At the MACE-MPA-0 (machine-learned potential) level, Y2LuAlN in P4/mmm shows a ΔE_mix vs. Pm-3m Y3AlN and Pm-3m Lu3AlN of 4.449 meV/atom.